Formula, Space group, System, Theory, Remark, Result
Al₅Ru, "Pmmm, #47", -, vdW-DF-cx, -, D(E) averaged from about 0.2 eV below to about 0.2 eV above E_F 0.396 states/eV per atom
Hf2TiTe6, P-3m1, -1% biaxial strain in the (0001) plane, rVV10, -, D(E) averaged from about 0.2 eV below to about 0.2 eV above E_F 0.394 states/eV per atom; strain-induced change in total energy 1.778 meV/atom; average in-plane stress (tensile positive) -0.840 GPa
SnPd₃, "Pmmn, #59", fixed Cu₃Sn cell, r2SCAN+SOC, -, D(E) averaged from about 0.2 eV below to about 0.2 eV above E_F 0.309 states/eV per atom
Sc2InN, P63/mmc, -, LDA, -, D(E) averaged from about 0.2 eV below to about 0.2 eV above E_F 0.560 states/eV per atom
NbV3C4, Pmm2, -, optB86b-vdW, -, D(E) averaged from about 0.2 eV below to about 0.2 eV above E_F 0.708 states/eV per atom
MoVTi₂N₂, "Imm2, #44", uniaxial strain ∥ [001]: -3%, PBEsol, -, "D(E) averaged from about 0.2 eV below to about 0.2 eV above E_F 0.761 states/eV per atom; strain-induced change in total energy 6.820 meV/atom; σ (uniaxial, tension positive) -5.955 GPa"
LaYSi₂, "Amm2, #38", -, HSE06, -, D(E) averaged from about 0.2 eV below to about 0.2 eV above E_F 0.562 states/eV per atom; ⟨v_F⟩ 3.665 10⁵ m/s; VRH shear modulus G 56.46 GPa; Young's modulus (Voigt–Reuss–Hill average) 137.9 GPa; polycrystalline Poisson's ratio ν (Hill average) 0.221; longitudinal acoustic velocity (polycrystalline average) 5.631 km s⁻¹
In₂AlMgSr₂, "Cm, #8", uniaxial strain ∥ [010]: +2.25%, PBEsol+D3(BJ), -, D(E) averaged from about 0.2 eV below to about 0.2 eV above E_F 0.439 states/eV per atom
Ga₂Fe₂YC, "P4/mmm, #123", -, LDA, -, D(E) averaged from about 0.2 eV below to about 0.2 eV above E_F 0.638 states/eV per atom
InTa₂C, "R3m, #160", -, HSE06, -, D(E) averaged from about 0.2 eV below to about 0.2 eV above E_F 0.333 states/eV per atom; ⟨v_F⟩ 6.006 10⁵ m/s
TaTiSi₂, "Immm, #71", -, AM05, -, D(E) averaged from about 0.2 eV below to about 0.2 eV above E_F 0.466 states/eV per atom; ⟨v_F⟩ 5.697 10⁵ m/s
Hg₂GeSiAs₄, "I-42m, #121", fixed Cd₂GeSiAs₄ cell, BEEF-vdW, -, D(E) averaged from about 0.2 eV below to about 0.2 eV above E_F 0.284 states/eV per atom
CsCl-type YRh, -, -, optB88-vdW, doubtful, D(E) averaged from about 0.2 eV below to about 0.2 eV above E_F 0.374 states/eV per atom; ⟨v_F⟩ 3.544 10⁵ m/s
ZrCo₂Ge₂, "I4/mmm, #139", +1.6% biaxial (110) strain at constant perpendicular cell length, HSE06, -, D(E) averaged from about 0.2 eV below to about 0.2 eV above E_F 0.340 states/eV per atom; strain-induced change in total energy 9.764 meV/atom; average in-plane stress (tensile positive) 6.536 GPa
ZnMo₄SiC₂, "P-6m2, #187", -, PBEsol, "doubtful: the average over energy may be far from the value at the Fermi level itself, and can even change the other way", D(E) averaged from about 0.2 eV below to about 0.2 eV above E_F 0.467 states/eV per atom
Zn₄Au₂Rh, "I4/mmm, #139", -, OFR2, -, D(E) averaged from about 0.2 eV below to about 0.2 eV above E_F 0.286 states/eV per atom
MoAs₂, "P6₃/mmc, #194", fixed CrAs₂ cell, r2SCAN-L, -, D(E) averaged from about 0.2 eV below to about 0.2 eV above E_F 0.154 states/eV per atom
Fe7Al2, P-3m1, -, HSE12s, -, D(E) averaged from about 0.2 eV below to about 0.2 eV above E_F 0.462 states/eV per atom; spin polarisation of the electronic states near the Fermi level -49.23 %; highest spin moment of any atom 3.332 μB
Hf₃MgC₄, "Pm-3m, #221", -, WC, -, D(E) averaged from about 0.2 eV below to about 0.2 eV above E_F 0.600 states/eV per atom
ZnHf₄C₂S, "P-6m2, #187", -, vdW-DF2, -, D(E) averaged from about 0.2 eV below to about 0.2 eV above E_F 0.497 states/eV per atom
Ta₄Si₂CN, "P-3m1, #164", -, r2SCAN, -, D(E) averaged from about 0.2 eV below to about 0.2 eV above E_F 0.299 states/eV per atom
GaSiSb, "P-3m1, #164", fixed GaGeSb cell, WC, -, D(E) averaged from about 0.2 eV below to about 0.2 eV above E_F 0.063 states/eV per atom
Cd4SnTe5, Immm, -, LDA, -, D(E) averaged from about 0.2 eV below to about 0.2 eV above E_F 0.187 states/eV per atom
GaCoGe, "F-43m, #216", -, r2SCAN, -, D(E) averaged from about 0.2 eV below to about 0.2 eV above E_F 0.612 states/eV per atom; ⟨v_F⟩ 6.235 10⁵ m/s
ZnNbTi, "Imm2, #44", -, LDA, -, D(E) averaged from about 0.2 eV below to about 0.2 eV above E_F 0.699 states/eV per atom; ⟨v_F⟩ 3.529 10⁵ m/s
PdCuGa2, P4/mmm, -, AM05, -, D(E) averaged from about 0.2 eV below to about 0.2 eV above E_F 0.231 states/eV per atom; ⟨v_F⟩ 10.54 10⁵ m/s
GaW₂C, "P6₃/mmc, #194", P = 6 GPa, optB88-vdW, -, D(E) averaged from about 0.2 eV below to about 0.2 eV above E_F 0.538 states/eV per atom
Mo₄NbSi, "Amm2, #38", uniaxial strain ∥ [001]: -1%, r2SCAN, -, "D(E) averaged from about 0.2 eV below to about 0.2 eV above E_F 0.785 states/eV per atom; strain-induced change in total energy 1.115 meV/atom; σ (uniaxial, tension positive) -2.290 GPa"
Ru₄CrV₃, "Im-3m, #229", -, PBEsol+SOC, -, D(E) averaged from about 0.2 eV below to about 0.2 eV above E_F 1.177 states/eV per atom; highest spin moment of any atom 2.364 μB; maximum absolute local orbital moment 0.005 μB
Ta₂TiSi₂C₅, "P3m1, #156", -, r2SCAN-L, -, D(E) averaged from about 0.2 eV below to about 0.2 eV above E_F 0.342 states/eV per atom
Au₅Rb, "P6/mmm, #191", -, PBEsol, -, "D(E) averaged from about 0.2 eV below to about 0.2 eV above E_F 0.216 states/eV per atom; Drude ħω_p (rms average over x, y and z) 5.081 eV; Drude plasma frequency for light polarized in the basal plane 4.653 eV; Drude plasma energy ħω_p along the c axis 5.844 eV; mean ρ_0 × λ over crystal directions 19.27 10⁻¹⁶ Ω m²; (ρλ)_ab 22.84 10⁻¹⁶ Ω m²"
YPt4CuGa2, P4/mmm, -, HSE06, -, D(E) averaged from about 0.2 eV below to about 0.2 eV above E_F 0.285 states/eV per atom